hexagonal BaLaY3Ge3O13 in P63, temperature: 300 | Boltzmann equation in PET-MAD, on a structure that the potential relaxed and DFT didn't | ratio of coherences' conductivity κC to total lattice thermal conductivity at 300 K (Boltzmann equation, machine-learned force field): 50.27 % | relative contribution of four-phonon processes to the scattering of heat-carrying modes at 300 K, from the Boltzmann transport equation with a machine-learned potential: 6.6 % | phonon mean free path at 50% cumulative lattice thermal conductivity at 300 K (BTE, machine-learning potential): 3.6 nm | BTE-calculated a-axis lattice thermal conductivity κL at T = 300 K using a machine learning potential (MLP): 0.93 W/(m K) | lattice thermal conductivity κb at 300 K from BTE calculations with an ML potential: 0.93 W/(m K) | lattice thermal conductivity along the c axis at 300 K (BTE, MLIP): 1.23 W/(m K)
triclinic Na2N2O3 in P-1, gap: G0W0 | G₀W₀@r²SCAN | theoretical smallest direct gap from G₀W₀, neglecting the electron–hole interaction: 6.30 eV
cubic Cs2Si2O3Se2 in P-43m | hybrid DFT (HSE06) | V/N: 31.5 Å³/atom
monoclinic ZnAs2Cl2 in P2/m | rev-vdW-DF2 | calculated density: 3.74 g cm⁻³ | energy relative to the most stable decomposition products: 37 meV per atom
A15 Ta3Sb, (111) face | DFT (r2SCAN) | vacuum work function: 3.91 eV
Na3BaCa3 in P-6m2, (11-21) surface | DFT (r2SCAN) | surface energy: 0.38 J/m²
CsCu2VTe4 in Ama2 | r²SCAN+rVV10 | calculated density: 5.55 g cm⁻³ | E_coh: 3.53 eV/atom
rhombohedral KTlSe in R3m | r²SCAN+rVV10 | magnetic moment per atom: 0.00 Bohr magnetons per atom
KFePtO4 in P21/m, temperature: 300 | Boltzmann equation in r²SCAN+U | mean relative phonon linewidth at 300 K (r2SCAN+U): 1.5 % | κC/(κP + κC) at T = 300 K (r2SCAN+U phonon BTE): 3.14 %
monoclinic LiAlSi2N4 in Pc | DFT (r2SCAN) | bulk modulus: 191 GPa
half-Heusler YPdBi | Boltzmann equation in r²SCAN | off-diagonal fraction κOD/κL at 300 K (BTE, r2SCAN): 0.51 % | κL anisotropy (max/min) at 300 K from the r²SCAN phonon BTE: 1.00 | smallest eigenvalue of the κL tensor at 300 K (r2SCAN-BTE): 6.05 W/(m K) | r2SCAN average phonon linewidth-to-frequency ratio at 300 K: 0.8 % | directionally averaged lattice contribution to the thermal conductivity at 300 K (DFT, r2SCAN): 6.05 W/(m K)
orthorhombic BeAl3As3Se in Pmn21, (010) face | DFT (r2SCAN) | VBM depth below vacuum: 5.54 eV
orthorhombic In4S3 in Pnnm | DFT (r2SCAN) | V/N: 26.1 Å³/atom
monoclinic Si2Te3 in C2/m, temperature: 900, bands: hse06, carriers: electrons, doping: 19 | perturbation theory (r²SCAN) | high-frequency dielectric constant used as input to AMSET: 6.3
rhombohedral Cs2Rb6AuIn11 in R-3c, temperature: 300, mass of: Au, mass: 300.0 | Boltzmann equation in r²SCAN, with Au's mass set to 300 | relative coherence contribution to the lattice thermal conductivity at 300 K (BTE, r2SCAN, one element's mass changed): 35.90 % | four-phonon contribution to the total scattering rate of heat-carrying phonons at 300 K with one element's mass modified (BTE, r2SCAN): 14.1 % | phonon MFP at 50% κL accumulation at 300 K from the r2SCAN BTE with the atomic mass of one element modified: 18.5 nm | lattice thermal conductivity along the a axis at 300 K from the Boltzmann transport equation in r2SCAN with the atomic mass of one element changed: 0.22 W/(m K) | κL along b at 300 K (r2SCAN, phonon BTE, modified mass for one element): 0.22 W/(m K) | c-axis lattice thermal conductivity at 300 K from the Boltzmann transport equation in r2SCAN with the atomic mass of one element altered: 0.21 W/(m K)
BaAu in Cmcm | anisotropic Eliashberg theory in r²SCAN | anisotropic Migdal–Eliashberg critical temperature Tc calculated with r²SCAN: 0.1 K
triclinic (BF3)(PF3) in P1, (110) face | r²SCAN+rVV10 | surface energy: 0.08 J/m²
orthorhombic Nb2Ni in Fmmm, (011) face, spin-restricted | DFT (r2SCAN) | surface energy: 2.57 J/m²
Al6WO12 in P1, (110) surface | DFT (r2SCAN) (remark: may be polar) | surface energy: 1.57 J/m²
tetragonal RbBaYWO6 in P4/nmm, (210) face | DFT (r2SCAN) | surface energy: 1.07 J/m²
tetragonal Sr3PbSe2S2 in P4/mmm | r²SCAN+rVV10 | modulus of elasticity in shear: 31 GPa | Young's modulus: 78 GPa
BeSnP2 in Pna21 | DD-r²SCANH with spin-orbit coupling | theoretical band gap: 1.55 eV
Al3SbTe3 in Amm2, (010) surface | r²SCAN+rVV10 | surface energy: 0.54 J/m²
Li2Cu5Zn5 in P3m1 | r²SCAN, from the optical spectrum | intraband plasma energy ħω_p: 8.07 eV